Computed values

| formula | system | theory | remark | result |
|---|---|---|---|---|
| the reaction CH3NCH* → CH3NC* + H* on Mo(111) | - | harmonic transition-state theory on rev-vdW-DF2 | this method missed its lab check on barriers | base-10 logarithm of the forward reaction rate constant in s⁻¹ at 200 °C 10.4; base-10 logarithm of the forward reaction rate constant in s⁻¹ at 300 °C 10.8; base-10 logarithm of the forward reaction rate constant in s⁻¹ at 400 °C 11.1; 300 °C reverse rate constant per site at unit coverages, log10(k/s⁻¹) 6.6 |
| CF₃C(O)O* dissociation to CF₃CO* + O* at the (211) surface of iridium | - | harmonic transition-state theory on optB88-vdW//rev-vdW-DF2 | the same calculation in rev-vdW-DF2 missed its lab check on barriers | base-10 logarithm of the forward reaction rate constant in s⁻¹ at 200 °C 0.4; base-10 logarithm of the forward reaction rate constant in s⁻¹ at 300 °C 2.5; base-10 logarithm of the forward reaction rate constant in s⁻¹ at 400 °C 4.0; 300 °C reverse rate constant per site at unit coverages, log10(k/s⁻¹) 0.4 |
| SiH₃Br* → SiH₃* + Br* on Si-terminated C54-TiSi₂(111) (17.6 preadsorbed Si/nm²) | 1.36 nm² cell | harmonic transition-state theory on RPBE//rev-vdW-DF2 | the surface itself rearranges; the layer rearranges into a lower form than its reference; the layer has a lower arrangement that the search missed; counts from the reactant's rearranged layer; the search may have missed a lower arrangement of the layer; the reactant is unbound in this method, so this means little | base-10 logarithm of the forward reaction rate constant in s⁻¹ at 200 °C 5.7; base-10 logarithm of the forward reaction rate constant in s⁻¹ at 300 °C 6.8; base-10 logarithm of the forward reaction rate constant in s⁻¹ at 400 °C 7.5 |
| the reaction CH3C(CH)C(CH)CH3* → CH3C(C)C(CH)CH3* + H* on Ru(10-11) | - | harmonic transition-state theory on optB88-vdW//rev-vdW-DF2 | the same calculation in rev-vdW-DF2 missed its lab check on barriers | base-10 logarithm of the forward reaction rate constant in s⁻¹ at 200 °C 10.7; base-10 logarithm of the forward reaction rate constant in s⁻¹ at 300 °C 11.1; base-10 logarithm of the forward reaction rate constant in s⁻¹ at 400 °C 11.5; 300 °C reverse rate constant per site at unit coverages, log10(k/s⁻¹) 5.1 |
| elementary step *PO → *O + *P on Rh(211) | - | harmonic transition-state theory on rev-vdW-DF2 | this method missed its lab check on barriers | base-10 logarithm of the forward reaction rate constant in s⁻¹ at 200 °C 2.9; base-10 logarithm of the forward reaction rate constant in s⁻¹ at 300 °C 4.6; base-10 logarithm of the forward reaction rate constant in s⁻¹ at 400 °C 5.7; 300 °C reverse rate constant per site at unit coverages, log10(k/s⁻¹) 3.5 |
| the reaction Al(CH3CH(CH2)CH3)F2* → AlF2* + CH3CH(CH2)CH3* on Al/Rh-terminated RhAl(110) | - | harmonic transition-state theory on rev-vdW-DF2 | this method missed its lab check on barriers | base-10 logarithm of the forward reaction rate constant in s⁻¹ at 200 °C 8.9; base-10 logarithm of the forward reaction rate constant in s⁻¹ at 300 °C 9.5; base-10 logarithm of the forward reaction rate constant in s⁻¹ at 400 °C 10.0; 300 °C reverse rate constant per site at unit coverages, log10(k/s⁻¹) 9.3; base-10 logarithm of the reactive sticking coefficient at 300 °C 0.0 |
| splitting of SiICH₃* into CH₃* and SiI* on the tetragonal MoSi₂(112) surface with silicon as the outermost layer | - | harmonic transition-state theory on RPBE//rev-vdW-DF2 | the surface itself rearranges | base-10 logarithm of the forward reaction rate constant in s⁻¹ at 200 °C -0.3; base-10 logarithm of the forward reaction rate constant in s⁻¹ at 300 °C 2.0; base-10 logarithm of the forward reaction rate constant in s⁻¹ at 400 °C 3.6; 300 °C reverse rate constant per site at unit coverages, log10(k/s⁻¹) -0.9 |
| decomposition of chemisorbed or physisorbed CH₃N to surface-bound CH₃ and N on Al/Ir-terminated IrAl(110) | - | harmonic transition-state theory on RPBE//rev-vdW-DF2 | - | base-10 logarithm of the forward reaction rate constant in s⁻¹ at 200 °C -7.1; base-10 logarithm of the forward reaction rate constant in s⁻¹ at 300 °C -3.5; base-10 logarithm of the forward reaction rate constant in s⁻¹ at 400 °C -1.0; 300 °C reverse rate constant per site at unit coverages, log10(k/s⁻¹) 0.3 |
| decomposition of adsorbed PH to adsorbed atomic H and P on silicon-terminated IrSi(011) (b < a < c axis convention) | - | harmonic transition-state theory on optB88-vdW//rev-vdW-DF2 | the same calculation in rev-vdW-DF2 missed its lab check on barriers | base-10 logarithm of the forward reaction rate constant in s⁻¹ at 200 °C 10.2; base-10 logarithm of the forward reaction rate constant in s⁻¹ at 300 °C 10.7; base-10 logarithm of the forward reaction rate constant in s⁻¹ at 400 °C 11.0; 300 °C reverse rate constant per site at unit coverages, log10(k/s⁻¹) 12.3 |
| the reaction Al(CH3CH(CH2)CH3)3Br* + ScBr2* → Al(CH3CH(CH2)CH3)2Br* + Sc(CH3CH(CH2)CH3)Br2* on Al/Sc-terminated Al3Sc(111) | - | harmonic transition-state theory on r2SCAN+rVV10//rev-vdW-DF2 | the same calculation in rev-vdW-DF2 missed its lab check on barriers; the saddle is only one stage's, and another may be higher; DFT didn't follow the whole path | log₁₀(k1/s⁻¹), forward step, per site with θ = 1 for each adsorbed reactant, T = 200 °C 6.3; log₁₀(k1/s⁻¹), forward step, per site with θ = 1 for each adsorbed reactant, T = 300 °C 7.6; log₁₀(k1/s⁻¹), forward step, per site with θ = 1 for each adsorbed reactant, T = 400 °C 8.5; 300 °C reverse rate constant per site at unit coverages, log10(k/s⁻¹) 0.0 |
| scission of surface-bound H₂ to 2 surface-bound H atoms on the Co/Si termination of CoSi₂(110) | - | harmonic transition-state theory on optB88-vdW//rev-vdW-DF2 | the same calculation in rev-vdW-DF2 missed its lab check on barriers | base-10 logarithm of the forward reaction rate constant in s⁻¹ at 200 °C 11.7; base-10 logarithm of the forward reaction rate constant in s⁻¹ at 300 °C 12.0; base-10 logarithm of the forward reaction rate constant in s⁻¹ at 400 °C 12.3; 300 °C reverse rate constant per site at unit coverages, log10(k/s⁻¹) 11.4; base-10 logarithm of the reactive sticking coefficient at 300 °C -0.3 |
| reaction Ta((CH3)3CN)(N(CH3)2)(NH2)* → Ta((CH3)3CN)(N(CH3)2)(NH)* + H* on N-terminated ε-TaN(10-11) | - | harmonic transition-state theory on rev-vdW-DF2 | this method missed its lab check on barriers | base-10 logarithm of the forward reaction rate constant in s⁻¹ at 200 °C 5.3; base-10 logarithm of the forward reaction rate constant in s⁻¹ at 300 °C 6.7; base-10 logarithm of the forward reaction rate constant in s⁻¹ at 400 °C 7.7; 300 °C reverse rate constant per site at unit coverages, log10(k/s⁻¹) -3.7 |
| step Si₃H₈* + F* → SiH₃SiH₂SiH₂* + HF* on NbSi₂(101̄2) with Si termination | - | harmonic transition-state theory on RPBE//rev-vdW-DF2 | a lower path, on which other bonds change too, may exist; only an estimate, as no saddle converged | log₁₀(k1/s⁻¹), forward step, per site with θ = 1 for each adsorbed reactant, T = 200 °C -3.0; log₁₀(k1/s⁻¹), forward step, per site with θ = 1 for each adsorbed reactant, T = 300 °C -0.1; log₁₀(k1/s⁻¹), forward step, per site with θ = 1 for each adsorbed reactant, T = 400 °C 1.9; 300 °C reverse rate constant per site at unit coverages, log10(k/s⁻¹) 2.7 |
| reaction Mo(N(CH3)2)(NH2)* → Mo(N(CH3)2)* + NH2* on Mo/N-terminated β-Mo2N(001) | - | harmonic transition-state theory on RPBE//rev-vdW-DF2 | - | base-10 logarithm of the forward reaction rate constant in s⁻¹ at 200 °C 1.2; base-10 logarithm of the forward reaction rate constant in s⁻¹ at 300 °C 3.2; base-10 logarithm of the forward reaction rate constant in s⁻¹ at 400 °C 4.7; 300 °C reverse rate constant per site at unit coverages, log10(k/s⁻¹) 11.2 |
| reaction Al(iPr-amd)(C2H5)2* → Al(C2H5)2* + iPr-amd* on Al-terminated θ-CuAl2(001) | iPr-amd: N,N'-diisopropylacetamidinate | harmonic transition-state theory on rev-vdW-DF2 | this method missed its lab check on barriers; the saddle has no imaginary mode on a rigid slab; DFT didn't follow the whole path | base-10 logarithm of the forward reaction rate constant in s⁻¹ at 200 °C 4.3; base-10 logarithm of the forward reaction rate constant in s⁻¹ at 300 °C 5.7; base-10 logarithm of the forward reaction rate constant in s⁻¹ at 400 °C 6.6; 300 °C reverse rate constant per site at unit coverages, log10(k/s⁻¹) 1.1; base-10 logarithm of the reactive sticking coefficient at 300 °C -8.0 |
| CH₃CH₂OH* dissociation to CH₃CHOH* + H* at the (111) surface of nickel | - | harmonic transition-state theory on r2SCAN+rVV10//rev-vdW-DF2 | the same calculation in rev-vdW-DF2 missed its lab check on barriers | base-10 logarithm of the forward reaction rate constant in s⁻¹ at 200 °C 4.4; base-10 logarithm of the forward reaction rate constant in s⁻¹ at 300 °C 5.9; base-10 logarithm of the forward reaction rate constant in s⁻¹ at 400 °C 6.9; 300 °C reverse rate constant per site at unit coverages, log10(k/s⁻¹) 6.8; base-10 logarithm of the reactive sticking coefficient at 300 °C -3.5 |
| reaction Ni(tmeda)Cl2* → Ni(CH3N(CH3)CH2CHN(CH3)CH3)Cl2* + H* on Al/Ni-terminated NiAl(110) precovered with 6.1 Cl per nm² | 1.64 nm² cell, tmeda: tetramethylethylenediamine | harmonic transition-state theory on RPBE//rev-vdW-DF2 | the layer rearranges into a higher form than its reference, and a lower one may exist; the search may have missed a lower arrangement of the layer; may be too fast, as any rise to the separated fragments isn't counted; may be bound too weakly, as this method favours another spin | base-10 logarithm of the forward reaction rate constant in s⁻¹ at 200 °C -17.8; base-10 logarithm of the forward reaction rate constant in s⁻¹ at 300 °C -12.4; base-10 logarithm of the forward reaction rate constant in s⁻¹ at 400 °C -8.6; log10 of the reactive uptake coefficient at 300 °C, excluding site blocking by the layer -31.1 |